DFT results

MACE-MPA-0 (machine-learned potential) predicts that tetragonal intermetallic MnCoRh$_{2}$Al$_{4}$ [I4mm] has a mean atomic volume of 13.0 A^3/atom.
optPBE-vdW predicts that the neutral $\mathrm{V_{In}}$ defect (site 1 of 4) in monoclinic In$_{7}$As$_{2}$Sb$_{5}$ [C2/m] (vs. pure elements, 42 atoms/cell) (remark: doubtful: it includes the strain energy of another functional's geometry) has a formation energy E$_{f}$ of 0.59 eV.